With r2SCAN, we obtain for Zr₂RuSi₂ (No. 71) a N(E) within ~0.4 eV of E_F of 0.549 states/eV per atom.